Simulation summary

crystal, space group, method, density of states within about 0.2 eV of the Fermi energy [states/eV per atom], spin polarization near the Fermi level [%], shear modulus (VRH average) [GPa], VRH-averaged elastic modulus E [GPa], maximum site-projected spin moment [Bohr magnetons], polycrystalline Poisson's ratio ν (Hill average)
Cd2Ni3Pt3, "Pmmm, No. 47", DFT (r2SCAN), 0.643, -47.40, 63.09, 169.6, 0.779, 0.344